Simulation summary

With PBE, we obtain for Pd5BiSn in R3m, No. 160 a density of 10.97 g/cm³, a mean distance to the nearest neighbour of 2.686 Å, a lattice constant a of 4.594 Å, a lattice constant c of 21.37 Å and a mean distance from the Bi site to its 13 nearest neighbours of 3.053 Å.
Calculations on ordered Si0.5Ge0.5 in P63/mmc, No. 194 with PBE yield a density of 4.572 g/cm³, a mean distance to the nearest neighbour of 2.636 Å, a lattice constant a of 3.781 Å, a lattice constant c of 5.909 Å and a shortest distance from Si to another atom of 2.636 Å.
Calculations on Ge2As2S2Te3 in Cm, No. 8 with r2SCAN yield a density of 4.957 g/cm³, a mean distance to the nearest neighbour of 2.486 Å, a lattice constant a of 13.27 Å, a lattice constant b of 5.645 Å, a lattice constant c of 9.267 Å and a β of the conventional cell of 134.2 °.
With PBE+D3(BJ), we obtain for Ge4S5Te3 in Pm a density of 5.131 g/cm³, a mean distance to the nearest neighbour of 2.500 Å, a lattice constant a of 6.758 Å, a lattice constant b of 3.426 Å, a lattice constant c of 11.77 Å and a β of the conventional cell of 98.22 °.
Calculations on FeCoO2 in R-3m, No. 166 with PBEsol yield a density of 6.583 g/cm³ and a mean distance to the nearest neighbour of 2.102 Å.
Calculations on In3AlN3As in P3m1, No. 156 with PBEsol yield a density of 5.976 g/cm³, a mean distance to the nearest neighbour of 2.122 Å, a lattice constant a of 3.635 Å, a lattice constant c of 23.73 Å and a mean distance from the In site to its first shell of neighbours of 2.191 Å.
With LDA, we obtain for WO3 in Pm-3m (+0.8% uniaxial strain along [001]) a density of 7.045 g/cm³, a mean distance to the nearest neighbour of 1.896 Å, a shortest distance from W to its first shell of neighbours of 1.892 Å, a longest distance from W to its first shell of neighbours of 1.908 Å and a mean transverse strain of -0.053 %. In experiments on unstrained WO3 (P21/c), the density is 7.27 g/cm³.
With rev-vdW-DF2, we obtain for SnPbTe2 in Pmn21 a density of 7.186 g/cm³, a mean distance to the nearest neighbour of 3.157 Å, a lattice constant a of 4.551 Å, a lattice constant b of 12.91 Å, a lattice constant c of 4.570 Å and a mean distance from the Te site to its first shell of neighbours of 3.200 Å.
With PBEsol, we obtain for Fe9MnPtPd in Pm, No. 6 a density of 9.975 g/cm³, a mean distance to the nearest neighbour of 2.449 Å, a lattice constant a of 5.002 Å, a lattice constant b of 4.035 Å, a lattice constant c of 7.087 Å and a β of the conventional cell of 91.08 °.
With PBE+D3(BJ), we obtain for K4Ga4SSe7 in P3m1, No. 156 (P = 2 GPa) a density of 3.921 g/cm³, a mean distance to the nearest neighbour of 2.734 Å and a mean distance from the K site to its 4 nearest neighbours of 3.165 Å.
Calculations on Pb2WTeO8 in I-4 with r2SCAN yield a density of 7.792 g/cm³, a mean distance to the nearest neighbour of 1.949 Å, a lattice constant a of 5.504 Å, a lattice constant c of 12.02 Å and a mean distance from the Pb site to its 8 nearest neighbours of 2.624 Å.
Calculations on TaSbSe5 in Cmcm, No. 63 with PBE yield a density of 3.469 g/cm³, a mean distance to the nearest neighbour of 2.546 Å, a lattice constant a of 8.491 Å, a lattice constant b of 16.28 Å, a lattice constant c of 9.663 Å and a mean distance from the Se site to its 2 nearest neighbours of 2.704 Å.
Calculations on MnCr2O4 in C2/m, No. 12 with PBEsol yield a density of 5.117 g/cm³, a mean distance to the nearest neighbour of 1.972 Å, a lattice constant a of 10.87 Å, a lattice constant b of 2.949 Å, a lattice constant c of 5.024 Å and a β of the conventional cell of 116.1 °. Experiment gives MnCr2O4 (phase not stated) a density of 4.97 g/cm³ (293 K, cubic).
With PBE+D3(BJ), we obtain for TiMoS4 in Pm a density of 4.346 g/cm³, a mean distance to the nearest neighbour of 2.398 Å, a lattice constant a of 5.633 Å, a lattice constant b of 3.200 Å, a lattice constant c of 6.056 Å and a β of the conventional cell of 107.8 °.
With PBE, we obtain for In5B2Sb7 in R3m, No. 160 a density of 5.506 g/cm³, a mean distance to the nearest neighbour of 2.627 Å, a lattice constant a of 4.426 Å, a lattice constant c of 77.23 Å and a mean distance from the B site to its 4 nearest neighbours of 2.550 Å.
With LDA, we obtain for P2WO6 in Cmce, No. 64 a density of 4.708 g/cm³, a mean distance to the nearest neighbour of 1.717 Å, a lattice constant a of 5.201 Å, a lattice constant b of 18.36 Å, a lattice constant c of 5.050 Å and a mean distance from the P site to its 5 nearest neighbours of 2.129 Å.
With PBEsol, we obtain for ZrTaN2 in P-3m1 a density of 10.94 g/cm³, a mean distance to the nearest neighbour of 2.236 Å, a lattice constant a of 3.004 Å, a lattice constant c of 5.830 Å and a mean distance from the Zr site to its 6 nearest neighbours of 2.328 Å.
With PBEsol, we obtain for CdZnGa4O8 in F-43m, No. 216 ([110] axis strained uniaxially by +2.4%) a density of 6.267 g/cm³, a mean distance to the nearest neighbour of 1.998 Å, a shortest distance from Ga to its first shell of neighbours of 1.975 Å, a longest distance from Ga to its first shell of neighbours of 2.054 Å and a mean transverse strain of -0.784 %.
With LDA, we obtain for ZrGe2SiO8 in Cmmm, No. 65 a density of 5.674 g/cm³ and a mean distance to the nearest neighbour of 1.849 Å.
Calculations on Na6ZnSb2 in C2/m, No. 12 with PBEsol yield a density of 2.977 g/cm³, a mean distance to the nearest neighbour of 3.001 Å, a lattice constant a of 9.187 Å, a lattice constant b of 5.307 Å, a lattice constant c of 10.68 Å and a β of the conventional cell of 106.9 °.
Calculations on MgZn2Te3 in Imm2, No. 44 with LDA yield a density of 5.160 g/cm³, a mean distance to the nearest neighbour of 2.627 Å, a lattice constant a of 4.317 Å, a lattice constant b of 13.02 Å, a lattice constant c of 6.161 Å and a mean distance from the Te site to its 4 nearest neighbours of 2.658 Å.
With r2SCAN, we obtain for W2TiMoO8 in Cm, No. 8 a density of 8.002 g/cm³, a mean distance to the nearest neighbour of 1.943 Å, a lattice constant a of 9.654 Å, a lattice constant b of 3.948 Å, a lattice constant c of 7.808 Å and a β of the conventional cell of 116.9 °.
Calculations on TiCoPtRu in Pmmm, No. 47 with PBEsol yield a density of 12.74 g/cm³, a mean distance to the nearest neighbour of 2.612 Å, a lattice constant a of 3.647 Å, a lattice constant b of 3.740 Å, a lattice constant c of 3.851 Å and a mean distance from the Ru site to its 12 nearest neighbours of 2.649 Å.
With r2SCAN, we obtain for InB4N5 in R3m, No. 160 a density of 4.958 g/cm³, a mean distance to the nearest neighbour of 1.637 Å, a lattice constant a of 2.608 Å and a lattice constant c of 38.91 Å.